Calculated properties

G0W0@ωB97X-D3(BJ)//ωB97X-D3(BJ) run on gaseous Nb(NMe2), name: (dimethylamido)niobium (remark: not checked against measurements) finished: binding energy of occupied level 13 (counted from the highest, with levels of like energy grouped) = 37.1 eV, binding energy of occupied level 14 (counted from the highest, with levels of like energy grouped) = 38.3 eV